When thermal ALD of NiSi on Ni/Si-terminated NiSi(010) (axes b < a < c) from NiCl2, then SiH3Cl (doses: 10 Pa for 2 s then 100 Pa for 10 s, with 5 s purges) is calculated with a mean-field microkinetic model on rev-vdW-DF2 (worse than guessing on published processes) (remark: this model missed its lab check; growth may be false or begin too cold, as the functionals may put it too far downhill; growth from the precursor alone may be false; some by-products' volatility is assumed; saturation is unsure, as dense layers rebuild the surface; by-products leave only because the model's crowding weakens their binding; unlimited, CVD-like growth from an endless supply of gas, off the film's composition; the amount may depend on the film's assumed reach), the net Ni GPC at 400 °C is 57 atoms/nm² and the net Si GPC at 400 °C is 120 atoms/nm².

We ran a mean-field microkinetic model on RPBE//rev-vdW-DF2 (worse than guessing on published processes) on thermal atomic layer deposition of nickel on Ni(111) from Ni(dmap)2, O$_2$ and NH$_3$ dosed in that order (doses: 10 Pa for 2 s then 100 Pa for 10 s then 100 Pa for 10 s, with 5 s purges, dmap: 1-dimethylamino-2-propoxide) (remark: this model missed its lab check; the model has no sink for the precursor's carbon, so any that stays limits growth; saturation is unsure, as dense layers rebuild the surface; no growth of Ni, with solid NiO favoured; that may be false, as this functional puts deposition too far uphill) and found that its net Ni GPC at 100 °C is 0.00 atoms/nm² and its net Ni GPC at 200 °C is 0.00 atoms/nm².

When thermal ALD of Ni2Si on Ni-terminated δ-Ni2Si(100) (axes b < a < c) from Ni(dmap)2, then Si2Cl6, then H2 (doses: 10 Pa for 2 s then 100 Pa for 10 s then 100 Pa for 10 s, with 5 s purges, dmap: 1-dimethylamino-2-propoxide) is calculated with a mean-field microkinetic model on RPBE//rev-vdW-DF2 (worse than guessing on published processes) (remark: this model missed its lab check; growth from the precursor alone may be false; the model has no sink for the precursor's carbon, so any that stays limits growth; some by-products' volatility is assumed; no growth of Ni2Si; that may be false, as this functional puts deposition too far uphill), the net Ni GPC at 200 °C is 0.011 atoms/nm², the net Si GPC at 200 °C is 0.00 atoms/nm², the net Ni GPC at 300 °C is 0.026 atoms/nm² and the net Si GPC at 300 °C is 0.00 atoms/nm².